Computed values

CoIrO6Sb2 in P4mm; rev-vdW-DF2; ΔEf: -0.89 eV/atom
BaO6PbSn2 in Cm; DFT (PBEsol) (remark: doubtful: it relaxed to a cell whose proportions differ from the given one's by over 8%); min. optical phonon freq. at Γ (imag. as negative): -32.55 cm-1
CsSb in F-43m; DFT (PBEsol); calculated bandgap energy: 0.00 eV [expt.: CsSb (P212121): band gap 0.8 eV]
antifluorite Li2S, +1% biaxial strain in the (001) plane; DFT (PBEsol); calculated Eg (direct): 4.103 eV